MS1 predicts that the (0001) BiYO3 surface (space group No. 148) (slab thickness = 9.8 Å) (remark: doubtful: it includes the strain energy of another functional's geometry) has a surface energy of 0.8 J/m².
BEEF-vdW gives the (11-20) ordered In0.5Al0.5Te surface (space group No. 160) (slab thickness = 8.1 Å) (remark: doubtful: it includes the strain energy of another functional's geometry) a surface energy of 0.0 J/m².
PET-MAD-S 1.6 (machine-learned potential) gives the (11-20) surface of Li4CaSb2 (space group R-3m) (9.3 Å film) a surface energy of 0.6 J/m².
LDA gives the (100) surface of Hf2PtSi2 (space group P4/mbm) (12.6 Å film) (remark: doubtful: it includes the strain energy of another functional's geometry) a surface energy of 2.4 J/m².
HSE06 gives the (100) AlPtLaSi2 surface (space group No. 107) (slab thickness = 6.5 Å) (remark: doubtful: it includes the strain energy of another functional's geometry) a surface energy of 1.1 J/m².
PET-OMat-S (machine-learned potential) gives the (100) surface of Cu3SbTe4 (space group I-42m) (6.0 Å film) a surface energy of 0.4 J/m².
r2SCAN+SOC predicts that the (100) Tl3Cs2Cl5 surface (space group No. 12) (slab thickness = 20.0 Å) (remark: doubtful: it includes the strain energy of another functional's geometry) has a surface energy of 0.2 J/m².
r2SCAN+SOC predicts that the (100) Ga4Ba surface (space group No. 139) (slab thickness = 11.3 Å) has a surface energy of 0.8 J/m².
PBEsol+D3(BJ) predicts that the (101) K2SCl4Br2 surface (space group No. 87) (slab thickness = 22.7 Å) (remark: doubtful: it includes the strain energy of another functional's geometry) has a surface energy of 0.2 J/m².
PBEsol+D3 gives the (010) surface of Cd5SSe2Te2 (space group Cm) (8.8 Å film) (remark: doubtful: it includes the strain energy of another functional's geometry) a surface energy of 0.5 J/m².
PET-OMat-S (machine-learned potential) gives the (001) In5NiPd6 surface (space group No. 71) (slab thickness = 19.4 Å) a surface energy of 0.7 J/m².
HSE06 predicts that the (001) Zn2Ti3N surface (space group No. 213) (slab thickness = 6.8 Å) (remark: doubtful: it includes the strain energy of another functional's geometry) has a surface energy of 2.2 J/m².
r2SCAN+SOC gives the (001) surface of Ti5Ru6Al (space group Immm) (6.4 Å film) (remark: doubtful: it includes the strain energy of another functional's geometry) a surface energy of 3.0 J/m².
EAM (force field) gives the (110) Pt5Co4Fe surface (space group No. 47) (slab thickness = 6.5 Å) a surface energy of 2.4 J/m².
HSE12s gives the (110) FeCrSb4 surface (space group No. 10) (slab thickness = 8.3 Å) (remark: doubtful: it includes the strain energy of another functional's geometry) a surface energy of 0.0 J/m².
HSE06 predicts that the (001) Mo2Nb2TaSi10 surface (space group No. 69) (slab thickness = 11.4 Å) (remark: doubtful: it includes the strain energy of another functional's geometry) has a surface energy of 2.2 J/m².
HSE06 predicts that the (110) surface of Zr5Se4 (space group I4/m) (21.9 Å film) (remark: doubtful: it includes the strain energy of another functional's geometry) has a surface energy of 0.5 J/m².
EAM (force field) predicts that the (001) surface of Au5Ag2 (space group C2/c) (7.5 Å film) has a surface energy of 1.2 J/m².
r2SCAN+SOC gives the (100) ZrSc2YSb2 surface (space group No. 107) (slab thickness = 8.3 Å) (remark: doubtful: it includes the strain energy of another functional's geometry) a surface energy of 1.2 J/m².
optB88-vdW gives the (100) NiIrCaP2 surface (space group No. 119) (slab thickness = 7.9 Å) a surface energy of 1.3 J/m².
PBEsol gives the (11-20) surface of RhTeS2 (space group R-3m) (7.1 Å film) a surface energy of 0.7 J/m².
PBEsol gives the (010) Sn2InAg3 surface (space group No. 63) (slab thickness = 4.3 Å) a surface energy of 0.8 J/m².
HSE06 gives the (100) SnCuAuAg surface (space group No. 11) (slab thickness = 10.2 Å) (remark: doubtful: it includes the strain energy of another functional's geometry) a surface energy of 0.6 J/m².
HISS predicts that the (100) orthorhombic silver indium selenide surface (slab thickness = 3.7 Å) (remark: doubtful: it includes the strain energy of another functional's geometry) has a surface energy of 0.3 J/m².